Task: estimate the r2SCAN result for the bound N–vacancy pair, with the vacancy on the Mo site, in Mo3Si [Pm-3n] (N coordinated by 1 Si and 3 Mo) (remark: rough, from a coarse k-mesh).
Answer: V_rel -3.2 Å^3

Q: What does HSE06 give for a phosphorus-on-indium antisite in cubic InP [F-43m] (spin magnetic moments of 0 and 1 μB in charge states +2 and +1, respectively)?
A: The generalized coordinate change ΔQ, charge states +2/+1 is 3.73 amu^½ Å and the maximum ionic displacement between the +2 and +1 charge states is 0.28 angstrom.

Task: estimate the HSE06 result for a silver atom occupying a gallium lattice site in monoclinic Ga2O3 (charge +1, spin 1/2, on the Ga site with 6 O at a mean 2.00 Å, about C1 symmetry, nucleus: O with 2 Ga at 1.87 to 2.00 Å and 1 Ag at 2.00 Å, 3.23 Å from the atom with the most spin).
Answer: principal component of A(¹⁷O) with the smallest absolute value -4.89 MHz, intermediate-magnitude principal value of the ¹⁷O hyperfine tensor -5.10 MHz, principal component of A(¹⁷O) with the largest absolute value -35.2 MHz and core-polarisation term of the isotropic ¹⁷O HFCC 8.05 MHz

Task: estimate the rev-vdW-DF2 result for the reaction Ru(chd)(CO)3* + O* → Ru(chd)(CO)2* + CO2* on Ru(10-15) precovered with 5.9 O per nm² (1.69 nm² cell, chd: 1,3-cyclohexadiene) (remark: this method missed its lab check on clean surfaces' barriers; a ligand is bound by another atom than usual; the layer rearranges into a higher form than its reference, and a lower one may exist; an adsorbed state may be short-lived; the barrier may be far too high, as the path may not begin at the reactant's lowest pose; the search may have missed a lower arrangement of the layer).
Answer: Ea relative to separately adsorbed reactants 1.52 eV